Simulation summary

Calculations on Rh(CH2CHCH2)(CO)2 adsorbed on Rh(211) with a precoverage of 7.5 NH nm⁻² (1.07 nm² of surface per periodic cell) with rev-vdW-DF2 (remark: this method missed its lab check on clean surfaces; the layer rearranges into a higher form than its reference, and a lower one may exist) yield an adsorption energy (negative if bound) of -2.20 eV and a change in adsorption energy from the clean surface (positive if weaker) of 2.09 eV. With optB88-vdW//rev-vdW-DF2, we obtain for Ru(Me-amd)2(CO)2 adsorbed on Ru(10-15) precovered with 5.9 CH3 per nm² (1.69 nm² cell, Me-amd: N,N'-dimethylacetamidinate) (remark: the same calculation in rev-vdW-DF2 missed its lab check on clean surfaces; the layer rearranges into a higher form than its reference, and a lower one may exist; the search may have missed a lower arrangement of the layer) an adsorption energy (negative if bound) of -2.10 eV.